Simulation summary

Q: What does PBEsol give for WS3 (space group P6/mmm)?
A: The formation energy from the elements is -0.08 eV per atom.

Q: What does rVV10 give for GeBi4Te7 (space group P-3m1) (remark: without LO-TO splitting)?
A: The top zone-centre optical mode is 139 cm⁻¹.

Task: estimate the PBEsol result for TaTiWMo (space group Pmmn) (+1.5% strain applied along the [100] axis).
Answer: atomic volume 16.1 Å3/atom

Q: What does r²SCAN+D3(BJ) give for GeSiN2O (space group P21) (-2% biaxial strain in the (100) plane)?
A: The calculated minimum direct energy gap is 4.475 eV.

Q: What does PBE+D3(BJ) give for Bi4S3Te3 (space group R3m) (+0.5% biaxial strain in the (0001) plane)?
A: The lattice strain perpendicular to the (0001) planes is -0.568 %.

Q: What does PET-OMAD-S (machine-learned potential) give for LiHNb2O6 (space group R3)?
A: The atomic volume is 9.6 Å3/atom.

Task: estimate the PET-MAD-S 1.6 (machine-learned potential) result for LuZrPtAu3 (space group Cm) (at a pressure of 8 GPa).
Answer: atomic volume 17.9 Å3/atom

Task: estimate the PBE result for Zn3SSe2 (space group Imm2).
Answer: lowest zone-centre optic mode frequency (negative when imaginary) 67.46 cm⁻¹, ⟨ε_∞⟩ 6.863 and directionally averaged long-wavelength refractive index 2.620